First-principles data

[LDA] perovskite SrZrO3 with 1 Bi for Sr and 1 K for Sr in 8 formula units, lowest arrangement found, stress-free, space group Pm, pseudocubic axes a ≤ b ≤ c, single domain at 0 K and fixed strain (remark: the same calculation in r2SCAN+rVV10 missed its lab check; functionals give different space groups; the cell is polar, so this may be a frozen ferroelectric's response): average static dielectric constant = 43.6, static εr (E ∥ a) = 49.8, static dielectric constant along b = 41.2, static εr along c = 39.8
[HSE06] monoclinic (P21/c) Hf0.5Zr0.5O2 with Se on 1.56% of the anion sites, zero pressure, one Hf16Zr16O63Se SQS: εr^S (static, mean) = 19.1, smallest principal value of εr^S (static) = 15.9, intermediate principal static κ at fixed strain = 19.7, ε_max^S (static, largest principal value) = 21.5
[r²SCAN+rVV10] tetragonal (P42/nmc) ZrO2 with La on 3.12% of the cation sites, Sc on 3.12% of the cation sites and compensating vacancies on 1.56% of the O sites, stress-free, one quasi-random Zr30LaScO63 cell (remark: this method missed its lab check): εr^S (static, mean) = 46.1, smallest principal value of εr^S (static) = 20.4, intermediate principal static κ at fixed strain = 57.9, ε_max^S (static, largest principal value) = 60.1
[LDA] monoclinic (P21/c) ZrO2 with Sc on 12.5% of the cation sites and W on 6.25% of the cation sites, stress-free, one quasi-random Zr26Sc4W2O64 cell: εr^S (static, mean) = 20.3, smallest principal value of εr^S (static) = 16.5, intermediate principal static κ at fixed strain = 21.1, ε_max^S (static, largest principal value) = 23.4
[r2SCAN] O-deficient, Mg-doped monoclinic Hf0.25Zr0.75O2 (P21/c), 6.25% of cation sites holding Mg and 3.12% of O sites empty for charge neutrality, zero pressure, one Zr23Hf7Mg2O62 SQS: εr^S (static, mean) = 18.6, smallest principal value of εr^S (static) = 16.2, intermediate principal static κ at fixed strain = 19.4, ε_max^S (static, largest principal value) = 20.3
[HSE06] tetragonal (P42/nmc) phase of Hf0.5Zr0.5O2 doped with Tb on 18.8% of cation sites, with 4.69% of the O sites vacant for charge compensation, zero pressure, one Hf13Zr13Tb6O61 SQS (remark: the same calculation in r2SCAN+rVV10 missed its lab check; the tetragonal cell is distorted, and is tetragonal only on average; nearer to cubic than to tetragonal): εr^S (static, mean) = 29.0, smallest principal value of εr^S (static) = 25.9, intermediate principal static κ at fixed strain = 27.6, ε_max^S (static, largest principal value) = 33.5
[PBEsol] perovskite (CaTiO3)_8 containing 2 Ca-site Bi and 2 Ti-site Sc, single stress-free SQS, space group P1, pseudocubic axes a ≤ b ≤ c, single-domain response at 0 K and constant strain (remark: the same calculation in r2SCAN+rVV10 missed its lab check; the perovskite cell's tilts and polarity may come from its cation order; the cell is polar, so this may be a frozen ferroelectric's response; r2SCAN+rVV10 overestimates undoped CaTiO3's permittivity): average static dielectric constant = 77.9, static εr (E ∥ a) = 68.9, static dielectric constant along b = 97.0, static εr along c = 67.9
[PBEsol] Hf0.5Zr0.5O2:(Ge,Ce) in the polar Pca2₁ phase, on 6.25% and 6.25% of cation sites respectively, zero pressure, one Hf14Zr14Ge2Ce2O64 SQS: εr^S (static, mean) = 27.1, ε11^S (static, a = long axis) = 22.0, low-frequency dielectric constant along [010], clamped cell = 29.3, clamped static relative permittivity along the polar axis c = 30.0